According to r²SCAN+D4, C9H11ClN2O (P-1) (at 1.5 GPa) (remark: doubtful) has a hole mass (harmonic mean over directions) of 1.700 m_e.